First-principles data

Task: estimate the r2SCAN+rVV10 result for the (110) surface of MnPt3Cu (Cmcm) (7.6 Å film) (remark: not the ground state).
Answer: computed band gap 0.00 eV

Task: estimate the DFT-PBEsol result for Ba1 Fe2 O9 Sn1 Sr2 (P-3m1, no. 164).
Answer: magnetic moment per atom 0.51 Bohr magnetons per atom

Q: What does DFT-PBEsol give for Au8 Li3 (C2/m, no. 12)?
A: The formation enthalpy is -0.35 eV/atom.

Task: estimate the DFT (LDA) result for Ni1 Pt1 S4 (P-1, no. 2).
Answer: density of states within about 0.4 eV of the Fermi energy 0.350 states/eV per atom

Q: What does hybrid DFT (HSE06) give for the (001) surface of Au2 Ca1 Mg4 (P4_2/mnm, no. 136) (film 8.9 angstroms in thickness)?
A: The computed band gap is 0.00 eV.

Task: estimate the vdW-DF3-opt2 result for Ag3 Cu4 (Cm, no. 8).
Answer: density of states within about 0.2 eV of the Fermi energy 0.262 states/eV per atom

Q: What does DFT (r2SCAN) give for a neutral vacancy on the La sublattice (14-fold site) in La4 O1 Sn2 (P2_1/m, no. 11) (supercell of 28 atoms)?
A: The mean outward NN displacement Δr around the defect is 0.116 angstrom and the greatest distance moved by any host atom is 0.274 angstrom.

Task: estimate the hybrid DFT (HSE06) result for a neutral C interstitial defect in Au3 Ni1 (P4/mmm, no. 123) (32-site supercell, μ_Au at the Au-rich limit) (remark: doubtful: it includes the strain energy of another functional's geometry).
Answer: E_f 0.99 eV

Q: What does N12-SX give for a neutral vacancy on the Zn sublattice (site 2 of 3) in Cd1 Mg2 Te6 Zn3 (P1, no. 1) (supercell of 24 atoms)?
A: The computed width of the largest electronic gap close to EF is 1.624 eV, the computed E_gap (HOMO-LUMO) is 0.000 eV, the total magnetization of the cell is 1.988 μB and the highest spin magnetic moment among all atomic sites is 0.432 μB.

Task: estimate the DFT-PBEsol result for a (001) surface slab of Ga2 Ge4 La3 (slab thickness of about 8 Å, indexed in the ordered cell, Ga atoms nearest the surface replaced with In).
Answer: density of states within about 0.2 eV of the Fermi energy 0.499 states/eV per atom

Task: estimate the sX-LDA result for the (001) surface of Cu1 Mg1 P1 (P4/nmm, no. 129) (film 6.1 angstroms in thickness).
Answer: electron affinity (EA) 3.07 eV

Q: What does DFT-PBEsol give for Pd3 Pt3 W2 (C222, no. 21)?
A: The formation enthalpy is -0.19 eV/atom.

Q: What does DFT (r2SCAN) give for the (001) surface of Ir1 Si1 Ta1 (Pnma, no. 62) (film 10.9 angstroms in thickness)?
A: The computed band gap is 0.00 eV.

Q: What does hybrid DFT (HSE06) give for RbCu4Se3 (P4/mmm)?
A: The density of states within about 0.4 eV of the Fermi energy is 0.360 states/eV per atom.

Task: estimate the DFT (r2SCAN) result for U2MoWB8 (Amm2) (remark: doubtful).
Answer: magnetic moment per atom 0.31 Bohr magnetons per atom

Q: What does r2SCAN+rVV10 give for the (100) surface of Ge2 Pd2 Sr1 (I4/mmm, no. 139) (film 8.7 angstroms in thickness)?
A: The density of states within about 0.2 eV of the Fermi energy is 0.542 states/eV per atom.

Q: What does hybrid DFT (HSE06) give for a (101) surface slab of H2 Ra2 Te1 (slab thickness of about 8 Å, indexed in the ordered cell, H atoms nearest the surface replaced with F)?
A: The ionisation energy is 2.91 eV.

Q: What does DFT (LDA) give for a neutral vacancy on the Cu sublattice (4-fold site) in Cu2 Mg1 O4 (Imma, no. 74) (supercell of 28 atoms)?
A: The density of states within about 0.4 eV of the Fermi energy is 0.736 states/eV per atom, the spin polarization near the Fermi level is -2.65 %, the total magnetization of the cell is 1.432 μB and the highest spin magnetic moment among all atomic sites is 0.467 μB.

Q: What does DFT-PBEsol give for the (010) surface of Ba1 F8 Sn2 V1 (P-1, no. 2) (film 16.5 angstroms in thickness)?
A: The highest spin magnetic moment among all atomic sites is 2.194 μB.

Task: estimate the DFT-PBEsol result for the (110) surface of SnCdSe2 (P4/mmm) (5.8 Å film).
Answer: average nearest-neighbor distance 2.724 angstrom, geometric slab thickness excluding atomic radii 3.128 angstrom and shortest interatomic distance 2.704 angstrom

Q: What does hybrid DFT (HSE06) give for L12 TiAl3 (Pm-3m, no. 221)?
A: The density of states within about 0.4 eV of the Fermi energy is 0.441 states/eV per atom.

Task: estimate the DFT (r2SCAN) result for a (100) surface slab of Cu1 Ni1 O2 (slab thickness of about 7 Å, indexed in the ordered cell, Cu atoms nearest the surface replaced with Li) (remark: doubtful).
Answer: vacuum work function 4.80 eV

Task: estimate the DFT (r2SCAN) result for a neutral vacancy on the Al sublattice in Al2 Cu2 Fe1 Hf2 Pd1 (Pmm2, no. 25) (supercell of 32 atoms).
Answer: mean outward NN displacement Δr around the defect -0.005 angstrom and greatest distance moved by any host atom 0.085 angstrom

Q: What does MACE-MPA-0 (machine-learned potential) give for As3 Ir4 Sb1 Te4 (P1, no. 1)?
A: The V/N is 21.0 A^3/atom.